| Formula | Case | Functional | Remark | Result |
|---|---|---|---|---|
| β-Si$_3$N$_4$(0001) surface with 6.0 F atoms and 6.0 NH groups per nm² | etch step (*N)SiF3 + H2O(g) → *NH + SiF3(OH)(g) (H2O breaking the last Si-N back bond; once the site has reacted with 2 HF), computational cell spanning 1.50 nm² in the surface plane | transition-state theory on HSE06-D3(BJ)//r2SCAN+rVV10 with a CCSD(T) cluster correction | r2SCAN+rVV10 missed its lab check on barriers | log10 of the rate of crossing the barrier in s⁻¹ (from the gas at 1 Torr, per free site, 25 °C) -18.9; log10 of the rate of crossing the barrier in s⁻¹ (from the gas at 1 Torr, per free site, 250 °C) -10.1; log10 of the rate of crossing the barrier in s⁻¹ (from the gas at 1 Torr, per free site, 600 °C) -5.2; log10 of the rate constant of crossing the barrier in s⁻¹ (from the adsorbed state, 25 °C) -15.8; log10 of the rate constant of crossing the barrier in s⁻¹ (from the adsorbed state, 250 °C) -4.4; log10 of the rate constant of crossing the barrier in s⁻¹ (from the adsorbed state, 600 °C) 1.7 |
| Ge(100)-(2×1), with one F on each dimer atom | etch step (*Ge)2(*GeF)GeF + NH3(g) → (*Ge)2(*GeF)Ge(NH2) + HF(g) (NH3 replacing F), 1.28 nm² cell | transition-state theory on r2SCAN+rVV10 | this method missed its lab check on barriers; a lower path may exist; the products lie above the transition state | log10 of the rate of crossing the barrier in s⁻¹ (from the gas at 1 Torr, per free site, 600 °C) 4.6; log10 of the rate constant of crossing the barrier in s⁻¹ (from the adsorbed state, 25 °C) 6.6; log10 of the rate constant of crossing the barrier in s⁻¹ (from the adsorbed state, 250 °C) 9.0; log10 of the rate constant of crossing the barrier in s⁻¹ (from the adsorbed state, 600 °C) 10.3 |
| amorphous SiO$_2$ surface with 4.1 fluorine atoms per square nanometer | etch step (*O)3SiF + CHF3(g) → (*O)2SiF2 + *OCHF2 (CHF3 breaking the Si-O back bond), central Si with r(Si–F) = 1.56 Å and r(Si–O) = 1.61, 1.62, 1.64 Å before reaction, scissile bond 1.64 Å, A$_{cell}$ = 1.45 nm² | transition-state theory on rev-vdW-DF2//r2SCAN+rVV10 | r2SCAN+rVV10 missed its lab check on barriers; a lower path may exist; one patch of a glass that a learned potential made; one site of one small amorphous model; the surface is metastable, as it has a lower form | log10 of the rate of crossing the barrier in s⁻¹ (from the gas at 1 Torr, per free site, 25 °C) -38.7; log10 of the rate of crossing the barrier in s⁻¹ (from the gas at 1 Torr, per free site, 250 °C) -21.2; log10 of the rate of crossing the barrier in s⁻¹ (from the gas at 1 Torr, per free site, 600 °C) -11.7; log10 of the rate constant of crossing the barrier in s⁻¹ (from the adsorbed state, 25 °C) -33.2; log10 of the rate constant of crossing the barrier in s⁻¹ (from the adsorbed state, 250 °C) -13.8; log10 of the rate constant of crossing the barrier in s⁻¹ (from the adsorbed state, 600 °C) -3.4 |
| Si(110) surface with all other surface sites capped by H | reaction C2H4(g) → C2H4* (addition to dangling bonds; one C atom bonds to each site) at two top atoms that face each other across a trough (bare Si and bare Si), cell cross-section 1.25 nm² parallel to the surface | transition-state theory on rev-vdW-DF2//r2SCAN+rVV10 | r2SCAN+rVV10 missed its lab check on barriers; the saddle may be that of another motion | log10 of the rate of crossing the barrier in s⁻¹ (from the gas at 1 Torr, per free site, 400 °C) 3.3; log10 of the rate of crossing the barrier in s⁻¹ (from the gas at 1 Torr, per free site, 600 °C) 3.1; log10 of the rate of crossing the barrier in s⁻¹ (from the gas at 1 Torr, per free site, 800 °C) 3.0; log10 of the rate of crossing the barrier in s⁻¹ (from the gas at 1 Torr, per free site, 1000 °C) 3.0; log10 of the rate constant of crossing the barrier in s⁻¹ (from the adsorbed state, 400 °C) 9.5; log10 of the rate constant of crossing the barrier in s⁻¹ (from the adsorbed state, 600 °C) 10.1 |